Q: What does SCAN+rVV10 give for Li₂CdGeSe₂Te₂ (Aem2) (remark: doubtful: it includes the strain energy of another functional's geometry)?
A: The formation energy is -0.58 eV atom⁻¹.

Q: What does LDA give for Al₅GaPBi₂Sb₃ (Cm) (remark: doubtful: it includes the strain energy of another functional's geometry)?
A: The formation energy is -0.11 eV atom⁻¹.

Q: What does LDA give for InB₄N₅ (Imm2)?
A: The formation energy is -0.93 eV atom⁻¹.

Task: estimate the rVV10 result for Ni2Te (Cmcm).
Answer: formation energy -0.05 eV atom⁻¹

Task: estimate the rVV10 result for Ti₂Re₂S₇Te (Pm).
Answer: formation energy -0.89 eV atom⁻¹

Task: estimate the LDA result for PdAuAl₂ (P4/mmm).
Answer: formation energy -0.63 eV atom⁻¹

Task: estimate the LDA result for LaAu₅ (P6/mmm).
Answer: formation energy -0.46 eV atom⁻¹

Q: What does PBEsol give for Ag₃SiTe₄ (I4̄2m)?
A: The formation energy is -0.02 eV atom⁻¹.

Task: estimate the optB86b-vdW result for WSnS2Se2 (P-3m1) (remark: doubtful: it includes the strain energy of another functional's geometry).
Answer: formation energy -0.36 eV atom⁻¹

Task: estimate the WC result for Ag₃TlZrS₄ (P4̄3m) (remark: doubtful: it includes the strain energy of another functional's geometry).
Answer: formation energy -0.57 eV atom⁻¹

Q: What does PET-OMat-S (machine-learned potential) give for V₃MoCo₃Al (P6̄m2)?
A: The formation energy is 0.01 eV atom⁻¹.

Q: What does HSE06 give for wolframite InTaO₄ (P2/c) (remark: doubtful: it includes the strain energy of another functional's geometry)?
A: The formation energy is -2.48 eV atom⁻¹.

Task: estimate the HSE06 result for SnMo2S8 (C2/m) (remark: doubtful: it includes the strain energy of another functional's geometry).
Answer: formation energy -0.14 eV atom⁻¹

Task: estimate the PET-OMAD-S (machine-learned potential) result for MgAgCl₃ (P3̄1m).
Answer: formation energy -1.30 eV atom⁻¹

Q: What does r2SCAN give for PbCd₄S₃Se₂ (C2/m)?
A: The formation energy is -0.68 eV atom⁻¹.

Task: estimate the rMS-RPBEl result for Y2Ga3 (Cmcm) (remark: doubtful: it includes the strain energy of another functional's geometry).
Answer: formation energy -0.72 eV atom⁻¹

Task: estimate the SOGGA11 result for LiCa₂AgP₂ (P6̄m2).
Answer: formation energy -1.02 eV atom⁻¹

Q: What does rSCAN give for Pb2HfZrO6 (P4/mmm) (remark: doubtful: it includes the strain energy of another functional's geometry)?
A: The formation energy is -2.79 eV atom⁻¹.

Q: What does r2SCAN give for ordered IrGa₀.₂Al₀.₈ (P4/mmm)?
A: The formation energy is -0.91 eV atom⁻¹.

Task: estimate the rev-vdW-DF2 result for ordered Sn₁.₅Si₀.₅C₃ (R3m).
Answer: formation energy 1.22 eV atom⁻¹

Task: estimate the r2SCAN result for IrNi₇Ge₄ (P3̄m1).
Answer: formation energy -0.22 eV atom⁻¹

Q: What does HSE06 give for NiCo6Al (P4/mmm) (remark: doubtful: it includes the strain energy of another functional's geometry)?
A: The formation energy is -0.22 eV atom⁻¹.

Q: What does r2SCAN give for ZnPbTe₂ (P4/mmm)?
A: The formation energy is -0.24 eV atom⁻¹.

Task: estimate the r2SCAN+rVV10 result for Cd₂CoC₁₀N₄O₈H₁₄Cl₄ (P1̄).
Answer: formation energy -0.69 eV atom⁻¹